Within r2SCAN+rVV10 with HSE06 band edges, Al vacancy in AuAlSe2 (Ibam) is found to have a transition level above valence band (0/-1) of 0.07 eV, a transition level below conduction band (0/-1) of 1.97 eV, a transition level above valence band (-2/-3) of 1.18 eV and a transition level below conduction band (-2/-3) of 0.86 eV.

A random alloy of Ni3Si0.25Sn0.75 (Pm-3m) was studied in r²SCAN, where its mixing energy equals 19.9 meV/atom, its interaction parameter equals 0.424 eV per shared site, its density equals 9.40 g/cm³ and its volume above Vegard's law equals 0.4 %.

monoclinic H2TeO4 (P21/c, monoclinic) was studied in r2SCAN+rVV10, where its volume equals 9.4 Å³/atom.

C on As's site in Ti2Rh2SbAs (Pm) (site 1a at 0.25 0 0.24, in the growth that favours it most) was studied in r2SCAN with HSE06 band edges (remark: further charges may be stable), where its formation energy with Fermi level at valence band top (charge +1) equals 4.57 eV, its formation energy with Fermi level at valence band top (charge 0) equals 4.79 eV and its formation energy with Fermi level at valence band top (charge -1) equals 5.00 eV.

Within r²SCAN, a random alloy of Cu2ZnSn0.75Ge0.25S4 (I-4) is found to have a mixing energy of 2.1 meV/atom, an interaction parameter of 0.091 eV per shared site, a density of 4.56 g/cm³ and a volume above Vegard's law of 0.0 %.

Within r2SCAN with HSE06 band edges, an aluminum self-interstitial (Al_i) in monoclinic Ca3Al2P4 (calcium aluminum phosphide) (C2/c, monoclinic) is found to have a unpaired electrons (charge +3) of 0.00, a unpaired electrons (charge +2) of 1, a unpaired electrons (charge 0) of 1 and a unpaired electrons (charge -1) of 0.00.

The (001) surface of SrMg2Ag (Cmcm) (ending in Mg over SrAg) was studied in r²SCAN, where its surface energy equals 0.78 J/m2.

Within r²SCAN, the neutral nickel vacancy (V_Ni) in monoclinic Ni3PdSi4 (nickel palladium silicide) (P21/m, monoclinic) (2e site (0.51, 0.25, 0.9), under Ni-rich conditions) is found to have a unrelaxed formation energy of 2.11 eV and a change of net moment of 0.0 μB.